Computed values

a-HfO2 (6.7 OH/nm²), reaction Hf(NMe2)4 → HfC8H24N4(H)* (in which the surface's O-H bond parts, with what it took from the surface in brackets; Hf(NMe2)4 = tetrakis(dimethylamido)hafnium) at a full inhibitor layer of p-toluidine (bound by toluidine + OH* → C7H8N* + H2O; 4.2 per nm²), in-plane cell area 1.19 nm², pressure of the gas 10 Pa
functional: transition-state theory on rev-vdW-DF2//r2SCAN+rVV10
remark: not checked against measurements; a higher saddle may lie on the way; a product has no bond to the surface, and might desorb; one patch of a glass that a learned potential made; other bonds change too; the product can fall back, so it assumes a further step that takes 1 s; with estimated vibrations
log10 of the site-normalised net rate (s⁻¹) at 150 °C, parallel reactions not considered: -36.8
log10 of the site-normalised net rate (s⁻¹) at 250 °C, parallel reactions not considered: -30.8
log10 of the site-normalised net rate (s⁻¹) at 350 °C, parallel reactions not considered: -27.4

TiN(111) with F adsorbed at full coverage in the would-be N positions of the next layer, reaction F* + Hf(NEtMe)4 → NEtMe* + HfF(NEtMe)3 (Hf(NEtMe)4 = tetrakis(ethylmethylamido)hafnium), in-plane cell area 0.93 nm², pressure of the gas 10 Pa
functional: transition-state theory on r2SCAN+rVV10
remark: this method missed its lab check on sticking probabilities; a higher saddle may lie on the way; a structure isn't fully relaxed; crowded by its periodic images
Arrhenius E_a of the reaction from the adsorbed state at 250 °C: 1.90 eV
log10 of the prefactor of the reaction from the adsorbed state in s⁻¹ at 250 °C: 9.9
decadic logarithm of the rate coefficient in s⁻¹ for reaction out of the adsorbed state at 250 °C: -8.5
decadic logarithm of the reverse reaction rate constant, k in s⁻¹, at 250 °C: -1.3
log10 γ (γ = reaction probability per collision) at 250 °C: -19.4